DFT results

## C₁₂H₇NO₃ in P1̄, no. 2
HSE06+D3 results
maximum first-shell C–neighbour separation r_max: 1.447 Å

## CF₄ (tetrafluoromethane) in Cmc2₁, no. 36
HSE06+D3 results
maximum first-shell C–neighbour separation r_max: 1.327 Å

## C₂₄H₁₂B₂N₄S₄ in P1̄, no. 2
r2SCAN+D3(BJ) results
maximum first-shell C–neighbour separation r_max: 1.433 Å

## LaCrC2 in Amm2, at 8 GPa
GGA-PBEsol results
maximum first-shell C–neighbour separation r_max: 1.437 Å
volumetric change: -5.082 %